| crystal | system | theory | remark | log10 of the site-normalised net rate (s⁻¹) at 150 °C, parallel reactions not considered | log10 of the site-normalised net rate (s⁻¹) at 250 °C, parallel reactions not considered | log10 of the site-normalised net rate (s⁻¹) at 350 °C, parallel reactions not considered |
|---|---|---|---|---|---|---|
| non-crystalline SiO$_2$ with 4.1 surface OH groups per square nanometer | reaction O-H* + Ru(cymene)(chd) → O-Ru(cymene)(chd·H)* (Ru(cymene)(chd) = (1,3-cyclohexadiene)(p-cymene)ruthenium) at a full inhibitor layer of bis(dimethylamino)dimethylsilane (bound by SiMe2(NMe2)2 + H* → SiC4H12N* + C2H7N; 2.1 per nm²), 1.45 nm² cell, gas at 10 Pa | transition-state theory on r2SCAN+rVV10 | not checked against measurements; an unconfirmed saddle; one patch of a glass that a learned potential made; the product can fall back, so it assumes a further step that takes 1 s; the slab has a lower form; with estimated vibrations | -24.1 | -22.6 | -21.6 |